We ran HSE06 on Li6Cu4Zn4BeSi5S20 (I-4) and found that its calculated VBM–CBM gap is 3.60 eV.
When (H3O)Cd(HCl)Cl2F (C2/m) is calculated with r²SCAN+rVV10, the total magnetic moment per atom is 0.00 μB per atom.
We ran r²SCAN on CaLaPb6 (Fm-3m) and found that its atomic volume is 30.0 Å^3/atom.
When RhGaAl2 (P63/mmc) is calculated with r²SCAN, the crystal density is 6.17 g/cm³, the energy relative to the most stable decomposition products is 71 meV atom⁻¹, the cohesive energy (E_coh) is 4.45 eV/atom and the total density of states (TDOS) at E_F is 0.21 per eV per atom.